Simulation summary

compound; case; functional; result
fourth transition state in the aqueous cleavage of the Si-O bond of Si(NHSiH3)2(OH)-OSiH3 (a cluster model of silicon oxynitride) by water (helped by H3PO4); "3 further explicit waters, etchant at 1 mol/L, associative path; at this point: Si-O breaks"; ωB97M-V/SMD//B3LYP-D4; "Wiberg index of the scissile Si–O bond to the leaving group 0.24; intrinsic atomic orbital partial charge on the central silicon atom 1.82 e; IAO-derived partial atomic charge on the O being displaced -0.87 e"
the first transition state in the aqueous cleavage of the Si-O bond of Si(OSiH3)2(CH3)-OSiH3 (a cluster model of a low-k organosilicate) by OH⁻ with N(CH3)4⁺; "3 further explicit waters, etchant at 1 mol/L, its parts already together, associative path; at this point: Si-O forms"; ωB97M-V/SMD//B3LYP-D4; "Wiberg index of the scissile Si–O bond to the leaving group 0.71; intrinsic atomic orbital partial charge on the central silicon atom 1.78 e; IAO-derived partial atomic charge on the O being displaced -1.00 e; Wiberg index for the partially formed Si-O bond 0.17"
third transition state in the aqueous cleavage of the Si-O bond of Si(OH)3-OSiH3 (a cluster model of SiO2) by water (helped by H2SO4); "3 further explicit waters, etchant at 1 mol/L, its parts already together, associative path; at this point: Si-O breaks"; ωB97M-V/SMD//B3LYP-D4; "Wiberg index of the scissile Si–O bond to the leaving group 0.25; intrinsic atomic orbital partial charge on the central silicon atom 1.90 e; IAO-derived partial atomic charge on the O being displaced -0.86 e"
second transition state for Si–O bond cleavage in the SiO₂ cluster model SiF₃-OSi(OH)₂F by HF and H₃O⁺ in aqueous solution; "3 further explicit waters, etchant at 1 mol/L, its parts already together, associative path; at this point: Si-O forms"; ωB97M-V/SMD//B3LYP-D4; "Wiberg index of the scissile Si–O bond to the leaving group 0.61; intrinsic atomic orbital partial charge on the central silicon atom 2.03 e; IAO-derived partial atomic charge on the O being displaced -1.03 e; Wiberg index for the partially formed Si-O bond 0.11"
TS2 for H₃PO₄-assisted Si–O hydrolysis of Si(OSiH₃)₂F-OSiH₃ (SiO₂ cluster model) in water; "3 further explicit waters, etchant at 1 mol/L, associative path; at this point: H transfer"; ωB97M-V/SMD//B3LYP-D4; "Wiberg index of the scissile Si–O bond to the leaving group 0.69; intrinsic atomic orbital partial charge on the central silicon atom 1.90 e; IAO-derived partial atomic charge on the O being displaced -1.00 e"
first transition state in SiO₂ etching by aqueous HF with H₃O⁺, modeled as Si-O bond breaking in the Si(OH)F₂-OSi(OH)₃ cluster; "3 further explicit waters, etchant at 1 mol/L, its parts already together, associative path; at this point: Si-F forms"; ωB97M-V/SMD//B3LYP-D4; "Wiberg index of the scissile Si–O bond to the leaving group 0.70; intrinsic atomic orbital partial charge on the central silicon atom 2.04 e; IAO-derived partial atomic charge on the O being displaced -1.02 e; Wiberg index for the partially formed Si-F bond 0.20"
the first transition state in the aqueous cleavage of the Si-O bond of Si(OSiH3)(OH)2-OSiH3 (a cluster model of SiO2) by HF2⁻; "3 further explicit waters, etchant at 1 mol/L, associative path; at this point: Si-F forms and H transfer"; ωB97M-V/SMD//B3LYP-D4; "Wiberg index of the scissile Si–O bond to the leaving group 0.63; intrinsic atomic orbital partial charge on the central silicon atom 1.90 e; IAO-derived partial atomic charge on the O being displaced -1.04 e; Wiberg index for the partially formed Si-F bond 0.22"
the first transition state in the aqueous cleavage of the Si-O bond of Si(OH)2F-OSiH3 (a cluster model of SiO2) by water (helped by ethylenediamine); "3 further explicit waters, etchant at 1 mol/L, associative path; at this point: Si-O forms and 2 H transfers"; ωB97M-V/SMD//B3LYP-D4; "Wiberg index of the scissile Si–O bond to the leaving group 0.67; intrinsic atomic orbital partial charge on the central silicon atom 1.91 e; IAO-derived partial atomic charge on the O being displaced -1.02 e; Wiberg index for the partially formed Si-O bond 0.32"
first transition state in the aqueous cleavage of the Si-O bond of Si(OCH3)2(CH2OC(O)(C(CH3)(=CH2)))-OCH3 by OH⁻; "3 further explicit waters, etchant at 1 mol/L, associative path; at this point: Si-O forms"; ωB97M-V/SMD//B3LYP-D4; "Wiberg index of the scissile Si–O bond to the leaving group 0.71; intrinsic atomic orbital partial charge on the central silicon atom 1.76 e; IAO-derived partial atomic charge on the O being displaced -0.76 e; Wiberg index for the partially formed Si-O bond 0.13"
intermediate in the aqueous cleavage of the Si-O bond of SiH3-OSiH3 (a cluster model of hydrogen silsesquioxane) by F⁻; "3 further explicit waters, etchant at 1 mol/L, associative path; at this point: adduct"; ωB97M-V/SMD//B3LYP-D4; "Wiberg index of the scissile Si–O bond to the leaving group 0.48; intrinsic atomic orbital partial charge on the central silicon atom 1.04 e; IAO-derived partial atomic charge on the O being displaced -1.03 e; Wiberg bond index of the newly formed Si–F bond 0.38"
third transition state in the aqueous cleavage of the Si-O bond of SiF3-OB(OH)2 (a cluster model of borosilicate glass) by F⁻; "3 further explicit waters, etchant at 1 mol/L, associative path; at this point: 3 H transfers"; ωB97M-V/SMD//B3LYP-D4; "Wiberg index of the scissile Si–O bond to the leaving group 0.46; intrinsic atomic orbital partial charge on the central silicon atom 1.97 e; IAO-derived partial atomic charge on the O being displaced -0.83 e"
water-solvated Si(SiH₃)₃-OH; dash indicates the target bond, before onset of attack; ωB97M-V/SMD//B3LYP-D4; "Wiberg index of the scissile Si–O bond to the leaving group 0.74; intrinsic atomic orbital partial charge on the central silicon atom 0.52 e; IAO-derived partial atomic charge on the O being displaced -0.90 e; highest occupied orbital eigenvalue εH -9.275 eV; LUMO eigenvalue (state may have diffuse character) 0.667 eV"
first transition state in the aqueous cleavage of the Si-O bond of Si(OH)3-OTi(OH)3 (a cluster model of a silicate of Ti) by OH⁻; "3 further explicit waters, etchant at 1 mol/L, associative path; at this point: Si-O forms and 2 H transfers"; ωB97M-V/SMD//B3LYP-D4; "Wiberg index of the scissile Si–O bond to the leaving group 0.69; intrinsic atomic orbital partial charge on the central silicon atom 1.85 e; IAO-derived partial atomic charge on the O being displaced -0.91 e; Wiberg index for the partially formed Si-O bond 0.51"
second saddle point on the path by which F⁻ cleaves the Si–O bond of the SiO₂ model compound Si(OH)₂F-OSiH₃ in water; "3 further explicit waters, etchant at 1 mol/L, associative path; at this point: Si-O breaks"; ωB97M-V/SMD//B3LYP-D4; "Wiberg index of the scissile Si–O bond to the leaving group 0.13; intrinsic atomic orbital partial charge on the central silicon atom 2.01 e; IAO-derived partial atomic charge on the O being displaced -1.04 e"
third transition state in the aqueous cleavage of the Si-O bond of Si(OH)3-OGa(OH)2(H2O) (a cluster model of a silicate of Ga) by HF2⁻; "3 further explicit waters, etchant at 1 mol/L, associative path; at this point: Si-O breaks"; ωB97M-V/SMD//B3LYP-D4; "Wiberg index of the scissile Si–O bond to the leaving group 0.24; intrinsic atomic orbital partial charge on the central silicon atom 1.93 e; IAO-derived partial atomic charge on the O being displaced -0.87 e"
second transition state for Si–O bond cleavage in the SiO₂ cluster model Si(OH)₂F-OSi(OH)₃ by HF and H₃O⁺ in aqueous solution; "3 further explicit waters, etchant at 1 mol/L, its parts already together, associative path; at this point: H transfer"; ωB97M-V/SMD//B3LYP-D4; "Wiberg index of the scissile Si–O bond to the leaving group 0.42; intrinsic atomic orbital partial charge on the central silicon atom 1.99 e; IAO-derived partial atomic charge on the O being displaced -0.91 e"